| formula | space group | method | mixing energy relative to KGaH2 and KInH2 in the Cmcm structure [meV atom⁻¹] |
|---|---|---|---|
| potassium indium gallium hydride K2InGaH4 | Amm2 | rSCAN | 5.030 |